Simulation summary

NiCoMoSi3 [R3m] by GGA-PBE (remark: doubtful: the average over energy may be far from the value at the Fermi level itself, and can even change the other way) => mean density of states in a window of roughly ±0.4 eV centred on EF 0.534 states/eV per atom
NbTa5C6 [C2/m] by GGA-PBEsol => mean density of states in a window of roughly ±0.4 eV centred on EF 0.313 states/eV per atom
Cu9Au2Pt [P-3m1] by GGA-PBE => mean density of states in a window of roughly ±0.4 eV centred on EF 0.256 states/eV per atom
W4TaY [F-43m], point defect Nb_Ta, 1/4 substitution by GGA-PBEsol => mean density of states in a window of roughly ±0.4 eV centred on EF 0.483 states/eV per atom
VYSi2S2 [P4mm] by GGA-PBEsol => mean density of states in a window of roughly ±0.4 eV centred on EF 0.446 states/eV per atom, spin polarization around the Fermi energy 15.49 %, highest spin magnetic moment among all atomic sites 0.299 μB
ordered Ta0.5Nb0.5N [Imm2], point defect O_N (next to 4 Nb and 2 Ta), 1/16 substitution by GGA-PBE => mean density of states in a window of roughly ±0.4 eV centred on EF 0.091 states/eV per atom
ordered PtGe0.5Si0.5 [Pmc21], point defect In_Ge, 1/8 substitution by DFT-LDA => mean density of states in a window of roughly ±0.4 eV centred on EF 0.242 states/eV per atom
FePtPd2Ni4 [P4mm], neutral Ni vacancy (next to 4 Ni, 4 Pd and 4 Pt), 32-atom cell by r²SCAN => mean density of states in a window of roughly ±0.4 eV centred on EF 0.866 states/eV per atom, spin polarization around the Fermi energy -60.89 %, total magnetization of the cell 28.56 μB, highest spin magnetic moment among all atomic sites 3.263 μB
Nb2CN [Pmmn] by r²SCAN => mean density of states in a window of roughly ±0.4 eV centred on EF 0.391 states/eV per atom
Cd2SO [P4/mmm] by GGA-PBEsol (remark: doubtful) => mean density of states in a window of roughly ±0.4 eV centred on EF 0.033 states/eV per atom
TlGa3Al4 [R-3m] by GGA-PBEsol => mean density of states in a window of roughly ±0.4 eV centred on EF 0.422 states/eV per atom
SnTa3 [Pm-3n] by WC (remark: doubtful) => mean density of states in a window of roughly ±0.4 eV centred on EF 0.916 states/eV per atom
ScVAl2Sb2 [F222] by LAK => mean density of states in a window of roughly ±0.4 eV centred on EF 0.521 states/eV per atom
V6GeSi [Pm-3] by GGA-PBE (remark: doubtful) => mean density of states in a window of roughly ±0.4 eV centred on EF 1.137 states/eV per atom
Al6NbHf [C2/m], point defect Nb_Hf (q = 0), calculated in a cell of 48 atoms by r²SCAN => mean density of states in a window of roughly ±0.4 eV centred on EF 0.233 states/eV per atom
LaRu2Si2 [I4/mmm], Sb substituting for Si, 25% Sb by rev-vdW-DF2 => mean density of states in a window of roughly ±0.4 eV centred on EF 0.473 states/eV per atom
PdFeMnSi [F-43m], point defect Pt_Pd, doped with 25% platinum by MS2 => mean density of states in a window of roughly ±0.4 eV centred on EF 0.365 states/eV per atom, spin polarization around the Fermi energy 74.99 %, total magnetization of the cell 19.99 μB, highest spin magnetic moment among all atomic sites 3.345 μB
ordered TaSi0.5Ge0.5 [Pmm2], point defect Sn_Si, 1/8 substitution by GGA-PBEsol => mean density of states in a window of roughly ±0.4 eV centred on EF 0.397 states/eV per atom
ordered W0.5Mo0.5N [P63/mmc] by r2SCAN+rVV10 => mean density of states in a window of roughly ±0.4 eV centred on EF 0.372 states/eV per atom
WVN2 [P-6m2], point defect O_N, doped with 5.56% oxygen by GGA-PBE => mean density of states in a window of roughly ±0.4 eV centred on EF 0.518 states/eV per atom
Nb3TaCN3 [Pmm2] by GGA-PBEsol => mean density of states in a window of roughly ±0.4 eV centred on EF 0.339 states/eV per atom, Hill-averaged shear modulus GH 206.8 GPa, Young's modulus E in the Hill approximation 512.9 GPa
Ni2FeMn [P4/mmm], point defect Cu_Ni, doped with 25% copper by GGA-PBE (remark: doubtful) => mean density of states in a window of roughly ±0.4 eV centred on EF 0.903 states/eV per atom, spin polarization around the Fermi energy -35.37 %, total magnetization of the cell 14.29 μB
RbSrAu10 [P6/mmm] by AM05 (remark: doubtful) => mean density of states in a window of roughly ±0.4 eV centred on EF 0.327 states/eV per atom
HfTiV2O8 [Immm] by r²SCAN (remark: doubtful) => mean density of states in a window of roughly ±0.4 eV centred on EF 0.230 states/eV per atom, spin polarization around the Fermi energy 99.06 %